the gas-phase dissociative ionization e⁻ + ZnEtI → ZnEt⁺ + I + 2 e⁻ was studied in r²SCAN-D4//ωB97X-D3(BJ) (remark: not checked against measurements), where its reaction threshold energy from thermochemistry at 0 K equals 10.50 eV.
Within CCSD(T)//ωB97X-D3(BJ), the gas-phase ion-pair formation e⁻ + GeH3(vinyl) → GeH3⁻ + C2H3⁺ + e⁻ (remark: not checked against measurements) is found to have a reaction threshold energy from thermochemistry at 0 K of 10.67 eV.